First-principles data

Crystal  Space group  System  Theory  Remark  Result
KAg16Cu7P8S32  #82  -  r²SCANh  -  theoretical band gap with SOC 2.13 eV; crystallographic density Dx 4.41 g/cc; decomposition energy ΔEd (compound minus competing phases) 37 meV/atom
Cu8MnAl15O32  #12  -  r²SCANh  -  cell volume per atom 9.3 Å^3/atom
ThCr2Si2-type SrCo2Si2  I4/mmm  (001) surface  RPBE  -  ΔE_H (RPBE) -0.29 eV
ScZr2N2  #71  -  DFT (r2SCAN)  -  bulk modulus B 162 GPa
Ga2Si2O7  C2/c  -  DFT (r2SCAN)  -  cell volume per atom 11.1 Å^3/atom
V3Co20B6  #225  (110)-oriented surface  DFT (r2SCAN)  -  surface energy per unit area 2.82 J/m2
Ti7W8  #136  -  revTPSS  -  cell volume per atom 16.1 Å^3/atom
L21 ThAu2In  -  -  DFT (r2SCAN)  -  rigidity modulus 22 GPa; modulus of elasticity in tension 63 GPa
La3Al5O12 garnet  -  gap: HSE06, wavelength: 589, thickness: 500  r²SCAN with independent particles and HSE06's gap  -  spread of the absorption onset energy E_onset between polarisations 0.00 eV; linear absorption coefficient at a wavelength of 589 nm 0.00 per μm; photovoltaic efficiency limit for an absorber thickness of 500 nm 0.0 %; ε∞ (IPA) 3.38; Abbe value 57.4
FeCoSi  #62  (201)-oriented surface  DFT (r2SCAN)  perhaps lowered by a distortion  surface energy per unit area 1.89 J/m2
KNa2Au3Bi2  R-3m  no spin  r²SCAN+rVV10  -  E_f -0.36 eV per atom
TiTe  #194  -  r²SCAN+rVV10  -  crystallographic density Dx 6.42 g/cc; decomposition energy ΔEd (compound minus competing phases) 51 meV/atom; atomisation energy per atom 4.49 eV per atom; total DOS at the Fermi energy 0.41 per eV per atom
La3BiO  #221  (111)-oriented surface  r²SCAN+rVV10  -  surface energy per unit area 0.99 J/m2
Mn8Ni9Al18Sb  C2/m  (111) surface  DFT (r2SCAN)  -  surface energy per unit area 1.45 J/m2
FeCoB2  Pmc21  -  DFT (r2SCAN)  -  E_f -0.23 eV per atom
ZnAlSbTe  #31  -  DFT (r2SCAN)  -  E_f -0.41 eV per atom